DFT results

Ir$_{2}$La$_{3}$Si$_{4}$ (C2/m, No. 12)
functional: r2SCAN meta-GGA
volume: 21.2 Å³ per atom

La$_{5}$Si$_{3}$N$_{9}$ (Cmce, No. 64)
functional: r2SCAN meta-GGA
volume: 14.4 Å³ per atom